- β-ZrF4(100) with one added ZrF4 unit, reaction Zr(OH)3* + F* → ZrF(OH)3(g) at the added Zr atom (originally bonded to 6 F), 1.54 nm² cell: HSE06-D3(BJ)//r2SCAN+rVV10 (remark: not checked against measurements) E_des of the etch product 2.46 eV